First-principles data

Task: estimate the SCAN result for TiVS₂ (space group P3̄m1, #164) (remark: doubtful: it includes the strain energy of another functional's geometry).
Answer: E − E(P3̄1m ordering) -0.081 meV atom⁻¹